First-principles data

A slab cut parallel to the (111) plane of V (about 8 Å thick) was studied in DFT (PBEsol), where its D(E) averaged from about 0.2 eV below to about 0.2 eV above E_F equals 1.492 states/eV per atom.